First-principles data

According to r²SCAN, a Ga atom (bonded to 5 O; 2.96 Å from the defect) at interstitial H (charge -1; as a hydroxyl; nearest metals In at 2.6 Å, In at 2.6 Å, Ga at 2.7 Å, In at 2.7 Å and Ga at 3.0 Å) in amorphous indium gallium zinc oxide with an atomic ratio of In:Ga:Zn = 3:2:1 (remark: such values missed their lab check; a learned potential made the glass; it may ionize in a larger cell; metals trap two of the electrons, and in HSE06 such forms are almost never as stable as charge +1) has a ⁷¹Ga C_Q of -16.3 MHz and a ηQ of 0.46.
At the optB88-vdW//rev-vdW-DF2 level, the reaction Ru(C6H6)(tmm)* → Ru(CH2C(CH)CH2)(C6H6)* + H* on Ru(0001) precovered with 10.1 O per nm² (1.59 nm² cell, tmm: trimethylenemethane) (remark: the same calculation in rev-vdW-DF2 missed its lab check on clean surfaces' barriers) shows an intrinsic activation energy of the surface step, from the adsorbed reactant of 1.14 eV and a transition-state destabilisation relative to the clean surface, both energies referenced to the gas (positive = less stable) of 0.91 eV.
At the HISS + one-dimensional multiphonon theory with HSE06 coupling level, F incorporated on the O sublattice next to Ba incorporated on the Hf sublattice (FO–BaHf) in baddeleyite-type hafnium oxide (on the O site with 3 Hf neighbours at a mean 2.08 Å, net spin 0 μB at charge +1 and 1 μB at charge 0) (remark: a lower electronic state was found; one charge is never the lowest (negative U); the carrier changes its orbital on the way; the host also self-traps holes; such values missed their lab check badly, and real capture can be far faster) shows a hole capture cross section by direct multiphonon emission at room temperature for the defect in charge state 0 of 1.9e-17 cm².
At the r²SCAN level, dissolved Ga in CoSi2 in Fm-3m (rich limits set by the pure elements or spontaneous vacancies, ignoring other compounds) (remark: not checked against measurements; a lower, disordered structure isn't counted; this route is in doubt) shows an activation energy for interstitial diffusion at equilibrium under Co-rich conditions, referenced to the most stable site of 4.52 eV and an activation energy for interstitial diffusion at equilibrium under Si-rich conditions, referenced to the most stable site of 3.90 eV.
According to ωB97M-V/SMD//B3LYP-D4, the gallium silicate model compound Si(OH)₃-OGa(OH)₂(H₂O) undergoing Si–O cleavage by HF combined with H₃O⁺ in aqueous medium (3 further explicit waters, etchant at 1 mol/L, its parts already together, associative path) (remark: this method missed its lab check; includes the metal's uptake of water; the metal may hold too few waters; forms with a further bridge, which can be much lower, were left out) has a Gibbs energy of the third reaction intermediate (adduct) minus the summed Gibbs energies of the individual reactants at 25 °C of -22.5 kJ/mol, a ΔG(TS4) vs. separated reactants (H transfer, 25 °C) of -12.3 kJ/mol, a G(INT4, adduct) − G(separated reactants) at 25 °C of -47.6 kJ/mol, a Gibbs energy change from the separated reactants to the fifth transition state (Si–O bond rupture) at 25 °C of -19.0 kJ/mol and a ΔG of the product complex vs. separated reactants (25 °C) of -42.7 kJ/mol.
According to LAK ΔSCF on r2SCAN geometries, an added O atom (bonded to 1 Ta at 2.02 Å and 2 Hf at 2.12 Å; 1.9 Å into the amorphous HfO2 from the electrode's outer plane) at interstitial O (1.9 Å into the amorphous HfO2 from the electrode's outer plane) in a stack of TaN(001)/a-HfO₂/TaN(001) MIM structure with 4.8 added oxygen atoms per nm² (remark: atoms' shifts narrowly missed their lab check; one small model of the interface; the stack has a lower, rebuilt form; includes a wider rearrangement of the stack; the shift's zero is unsure by a few tenths of an eV) has an O 1s binding energy minus its average over sites 3 to 5.5 Å from the metal in amorphous HfO₂ without the defect of -1.04 eV.
At the BEEF-vdW on rev-vdW-DF2 geometries level, an ordered monolayer of the alkyne C8H6 (Ge-H* + R-C≡CH → Ge-CH=CHR*, R = phenyl) on Ge(111):H (1 H per topmost Ge) (3.61 molecules per nm², 2 per cell) (remark: not checked against measurements) shows a reaction energy per molecule relative to the uncoated surface and gas-phase molecules (negative = favorable) of -2.08 eV.
According to r2SCAN ΔSCF on HSE06 geometries, a Hf atom (bonded to 6 O at 1.97 to 2.19 Å; 2.7 Å from the defect's centre; 1.7 Å into the monoclinic HfO2 from the interface) at interstitial H (charge +1; 0.2 Å into the monoclinic HfO2 from the interface) in a stack of monoclinic-phase (001) HfO₂ on top of a-SiO₂ (remark: atoms' shifts narrowly missed their lab check; one small model of the interface; the frozen core made Hf's shifts 21% too large in test molecules) has a defect-induced shift in the Hf 4f binding energy of the same atom of 0.77 eV.
According to DD-RSH-CAM, Mn on the Ce site in ceria (cerium dioxide) in No. 225 (remark: the carriers may be the host's own; a charge may not be stable; this method missed its lab check) has a lowest charge state that is stable of -3 e.
At the HISS level, Hf on Al's site in wurtzite AlN in P63mc (net spin 1 μB at charge 0 and 2 μB at charge -1) (remark: the spin is unsure; such values missed their lab check) shows a vertical photoionization energy for electron emission from charge state -1 of 1.59 eV and a photon energy of vertical emission on hole capture at charge -1, if radiative of 5.03 eV.
According to HSE06 on r2SCAN geometries, InSb (F-43m) with Si on 6.25% of the In sites (9.0×10²⁰ cm⁻³) (periodic array of neutral dopants, at the undoped r2SCAN+rVV10 lattice, no spin-orbit coupling) (remark: this method missed its lab check) has a calculated carrier-induced bandgap shift at matched electron density (undoped host, uniform neutralising background) of -0.036 eV.
At the ωB97M-V//r2SCAN+rVV10 level, the ligand transfer F* + SnCl4 → Cl* + SnFCl3, which hands Cl to a top Zr atom (originally bonded to 5 F and 3 O) on fluorinated monoclinic ZrO2(-111), with 18.0 F per nm² (1.33 nm² cell) (remark: not checked against measurements; the ligand ends on another atom; the starting site has a lower form; the surface is metastable, as it has a lower form) shows an E(separated products) − E(most strongly bound state found) of 1.40 eV.